DFT results

According to r2SCAN+rVV10 with HSE06 band edges, As vacancy in ZnInAsTe (R3m) (remark: further charges may be stable) has a (-/+) CTL above the VBM of 0.58 eV and a (-/+) CTL below the CBM of 0.43 eV.